We ran r²SCANh on MgCd3Te4 [Amm2] and found that its net magnetization is 0.00 Bohr magnetons per atom.
We ran DFT-r2SCAN on Ga₂Y₄O₉ [P2₁/c] and found that its net magnetization is 0.00 Bohr magnetons per atom.
We ran DFT-r2SCAN on ZnGaON [Pmc21] and found that its net magnetization is 0.00 Bohr magnetons per atom.
When Ir₂Mo [Pnma] is calculated with DFT-r2SCAN, the net magnetization is 0.00 Bohr magnetons per atom.
We ran DFT-r2SCAN on Ga₃ZnNd [I-4m2] (remark: 4f moments left out) and found that its net magnetization is 0.00 Bohr magnetons per atom.
We ran r²SCAN+rVV10 on ordered SrHf₀.₂₅Ti₀.₇₅O₃ [Cmmm] and found that its net magnetization is 0.00 Bohr magnetons per atom.
We ran r²SCAN+rVV10 on CaSiP₂ [I-42d] and found that its net magnetization is 0.00 Bohr magnetons per atom.
We ran DFT-r2SCAN on Al₆Mn₆Tm [Imm2] (remark: 4f moments left out) and found that its net magnetization is 0.00 Bohr magnetons per atom.
When Bi₂GeS₄ [R-3m] is calculated with r²SCAN+rVV10, the net magnetization is 0.00 Bohr magnetons per atom.
We ran DFT-r2SCAN on BaIn2O4 [P21/c] and found that its net magnetization is 0.00 Bohr magnetons per atom.
When BiMg₂O₆As [Cmcm] is calculated with DFT-HSE06, the net magnetization is 0.00 Bohr magnetons per atom.
We ran DFT-r2SCAN on GaAl3O6 [P-1] and found that its net magnetization is 0.00 Bohr magnetons per atom.
When La3InC [Pm-3m] is calculated with DFT-r2SCAN, the net magnetization is 0.00 Bohr magnetons per atom.
We ran DFT-r2SCAN on MoTa₃ [Fm-3m] and found that its net magnetization is 0.00 Bohr magnetons per atom.
We ran DFT-r2SCAN on ordered Cd₀.₅Zn₀.₅Te₀.₅Se₀.₅ [R3m] and found that its net magnetization is 0.00 Bohr magnetons per atom.
When A15 HgTi₃ [Pm-3n] is calculated with DFT-r2SCAN, the net magnetization is 0.00 Bohr magnetons per atom.
We ran DFT-r2SCAN on IrErGe₂ [Immm] (remark: 4f moments left out) and found that its net magnetization is 0.00 Bohr magnetons per atom.
We ran DFT-r2SCAN on GaIrSc₂ [Fm-3m] and found that its net magnetization is 0.00 Bohr magnetons per atom.
When K₂CN₂ [C2/m] is calculated with DFT-HSE06, the net magnetization is 0.00 Bohr magnetons per atom.
When CaCoN [P42/mmc] is calculated with DFT-r2SCAN, the net magnetization is 0.00 Bohr magnetons per atom.
We ran DFT-HSE06 on matlockite-type BaClF [P4/nmm] and found that its net magnetization is 0.00 Bohr magnetons per atom.
We ran r²SCAN+rVV10 on CdInAlSe4 [I-4] and found that its net magnetization is 0.00 Bohr magnetons per atom.
We ran DFT-PBEsol on AgBaO₂ [P4/mmm] and found that its net magnetization is 0.00 Bohr magnetons per atom.
We ran DFT-r2SCAN on Ba9Ge4O [I4/m] and found that its net magnetization is 0.00 Bohr magnetons per atom.